Simulation summary

Compound & Symmetry & System & Functional & Remark & Result \\
\hline
interstitial H in amorphous In-W-O with an In/W atomic ratio of 5/1 & - & averaged across samples & HISS + transition-state theory with r2SCAN prefactors & a learned potential made the glass; the activation energy is too high, to judge by measurements on In-Ga-Zn oxides & log10 of the defect diffusion coefficient in cm²/s for charge state +1 at 100 °C -20.2; log10 of the defect diffusion coefficient in cm²/s for charge state +1 at 200 °C -16.2; log10 of the defect diffusion coefficient in cm²/s for charge state +1 at 300 °C -13.6; log10 of the defect diffusion coefficient in cm²/s for charge state +1 at 400 °C -11.7 \\
interstitial O in amorphous In-Ga-O with an In/Ga atomic ratio of 2/1 & - & mean over 7 sites with 3 In + 1 Ga around the defect's anion & DFT-HSE06 & a learned potential made the glass; not checked against measurements; it may sooner change its charge at some sites; a lower hop is often missed & lowest single-hop barrier (charge -2, the spare oxide ion moves on) 0.78 eV \\
reaction Co(CO)3(NO)* → Co(CO)2(NO)* + CO* on Co/Si-terminated CoSi(100) precovered with 6.8 Cl per nm² & - & 1.17 nm² surface supercell & rev-vdW-DF2 & this method missed its lab check on clean surfaces' barriers; the surface itself rearranges; a bond is so stretched that an adsorbate may be little more than its pieces; the layer rearranges into a higher form than its reference, and a lower one may exist & energy barrier for the surface reaction from the adsorbed initial state 1.22 eV \\
Ce(Hf) substitutional point defect at the 180° domain wall with (010) wall plane in FE orthorhombic Pca2_1 Hf0.5Zr0.5O2 & - & wall preserving the tetragonal pattern and polar-layer registry, alternating cation layers stacked along c, defect of charge 0 at (0, 0, 0) in the nonpolar parent cell, one per 53 Å² of wall, oxygen shifting only within its metal tetrahedron as the wall advances & r2SCAN+rVV10 & not checked against measurements & energy barrier for moving the defect-free domain wall over the same wall area 0.141 eV \\
wurtzite GaN & - & vacancy–fluorine defect pair (v_Ga–F_i), μ_tot(q = -2) = 0 μB, μ_tot(q = -3) = 1 μB & DFT-r2SCAN & a lower electronic state was found; one charge is never the lowest (negative U); such energies were too low in their lab check & optical ionization energy (vertical) for electron detrapping from charge -3 1.72 eV; photon energy of vertical emission on hole capture at charge -3, if radiative 0.64 eV \\
a-InGaZnO4 cooled at a rate of 270 × 10¹² K/s & - & Zn atom (with a share of the trapped electrons; neighbours O at 1.98, 2.17 and 2.20 Å; nearest metal In at 2.58 Å; 1.57 Å from the defect) at an O vacancy with one H 3.0 Å away (charge -1; as H on metal; the missing O was bonded to 1 In, 1 Ga and 1 Zn; the metals nearest to the vacant site are Zn at 1.6 Å, In at 2.0 Å, Ga at 2.5 Å, Zn at 3.1 Å and Zn at 3.5 Å) & LAK ΔSCF on r2SCAN geometries & not checked against measurements; a learned potential made the glass; it may ionize in a larger cell; metals trap two of the electrons, and in HSE06 such forms are almost never as stable as charge +1; includes a lasting rearrangement of the glass; without the cell's charged background, about 0.2 eV higher per unit of positive charge & Zn 2p core-level binding energy shift relative to the Zn average in the defect-free film -0.03 eV \\
rutile GeO2 & P42/mnm, tetragonal & aluminum–nitrogen defect pair (Al_Ge–N_O), charge +1, spin 1/2, about C1 symmetry, nucleus: O with 3 Ge at 1.85 to 1.92 Å, 2.5 Å from the atom with the most spin & DFT-HSE06 & this charge is never the stable one & ¹⁷O A-tensor eigenvalue of smallest magnitude -1.67 MHz; ¹⁷O HFC principal value Aii (second largest in magnitude) -2.00 MHz; oxygen-17 hyperfine interaction tensor eigenvalue farthest from zero -11.5 MHz; core-polarization contribution to the ¹⁷O isotropic hyperfine coupling constant 2.06 MHz \\
sublimation 1/2 Hf2(C6H15NSi)2(NMe2)4(s) → HfC10H27N3Si(g) (C6H15NSi has SMILES CC(C)(C)[Si](C)(C)[N-2]) & - & molecular crystal, sp. gr. P21/c, Z(primitive) = 2 & r2SCAN+rVV10//rev-vdW-DF2 & the same calculation in rev-vdW-DF2 missed its lab check on differences between like compounds & enthalpy of sublimation at 298 K 363.0 kJ/mol \\